First-principles data

- Cu2CdSiS4 (space group Pmn21): PBEsol+D3(BJ) calculated lowest direct band-gap energy E_dir 0.991 eV [expt.: band gap = 2.45 eV (orthorhombic)]
- ScHf2N3 (space group Immm): rSCAN formation energy per atom -2.15 eV per atom